Simulation summary

Formula, Symmetry, System, Method, Remark, Result
reaction Ir(EtCp)(cod)* + H* → Ir(cod)* + EtCpH* on Al/Ir-terminated IrAl(110), -, "EtCpH: 1-ethylcyclopentadiene, cod: 1,5-cyclooctadiene", harmonic transition-state theory on r2SCAN+rVV10//rev-vdW-DF2, "the same calculation in rev-vdW-DF2 missed its lab check on barriers; the path may rise further; a lower path, on which other bonds change too, may exist; only an estimate, as no saddle converged", "common logarithm of the rate constant of the forward reaction in s⁻¹ per site, at 200 °C and unit coverages -4.8; common logarithm of the rate constant of the forward reaction in s⁻¹ per site, at 300 °C and unit coverages -1.7; common logarithm of the rate constant of the forward reaction in s⁻¹ per site, at 400 °C and unit coverages 0.5; log10 of the reverse rate coefficient in s⁻¹ per surface site at 300 °C, for unit coverages of the reacting species -19.7"
carbon-doped oxide (SiCOH) with one CH3 for every three Si (amorphous Si30C10O55H30 model), -, "reaction Si-O + HF → Si-F + H-O of one molecule with one Si-O bond, scission of a representative 1.6 Å bond, with 4 O around the attacked silicon and 2 Si subtending 164° at the leaving oxygen", r2SCAN+rVV10, "barely checked against measurements; the glass is a bond-switching model; probably about 0.2 eV too low, to judge by coupled cluster on molecules; the highest of 2 saddles; a higher saddle may lie on the way", TS energy (relative to the isolated molecule and bare glass) 0.91 eV; transition-state energy above the molecule's lowest state beside the bond 1.40 eV
intermetallic Li2MgTl, No. 225, r2SCAN-relaxed structure, HSE06 + Boltzmann transport with a constant relaxation time, the same calculation in r2SCAN missed its lab check on Hall coefficients for a constant mean free path, ordinary low-field Hall coefficient RH at 295 K (negative for electrons) 0.683 ×10⁻¹⁰ m³/C
Rh_5/TiN(100) (clean surface), -, unreacted with the surface, PBEsol, the same calculation in r2SCAN+rVV10 missed its lab check, energy of the heaped or upright form less the flat-lying form -0.94 eV
"NH2/NH3-terminated AlN(0001), with NH2 on 3/4 and NH3 on 1/4 of the topmost Al atoms", -, "MoOF4 adsorbed, 1.00 nm² supercell", transition-state theory on rev-vdW-DF2//r2SCAN+rVV10, not checked against measurements; includes a surface proton's move; the polar slab has an unscreened field, "activation energy for molecular desorption from the Arrhenius equation at 250 °C 0.80 eV; log10[k_des,mol (s⁻¹)] at 150 °C 8.9; log10[k_des,mol (s⁻¹)] at 250 °C 10.8; log10[k_des,mol (s⁻¹)] at 350 °C 12.0; log10[k_des,mol (s⁻¹)] at 450 °C 12.9"
HfRhSi, Pnma, "r2SCAN structure, axes b < a < c", PBEsol, -, ⟨vF⟩ 2.84 ×10⁵ m/s
amorphous In-Zn oxide (In:Zn = 1:1), -, "O atom (bonded to 3 In and 1 Zn; 3.93 Å from the defect) at an O vacancy holding two H (charge 0; as two H on metals; the missing O was bonded to 4 In; nearest metals In at 2.1 Å, In at 2.2 Å, In at 2.2 Å, In at 2.3 Å and Zn at 3.5 Å)", r2SCAN, not checked against measurements; a learned potential made the glass; with the core hole its sign may differ, "ΔEB(O 1s, initial state) with respect to the pristine-film O average -0.01 eV; O 1s binding energy shift without final-state effects, relative to the same atom in the absence of the defect -0.01 eV"
polar orthorhombic (Pca21) HfO2 with Ca on 3.12% of the cation sites and compensating vacancies on 1.56% of the O sites, -, "film orientation (001), biaxial strain -2%, one Hf31CaO63 SQS, switching path: uniform, via Pbcm, oxygen through the cation planes", r2SCAN, the same calculation in r2SCAN+rVV10 missed its lab check; real films switch at far lower fields, "intrinsic coercive field from the maximum slope of the switching path, forward 21.8 MV/cm; intrinsic coercive field from the maximum slope of the switching path, backward 22.0 MV/cm"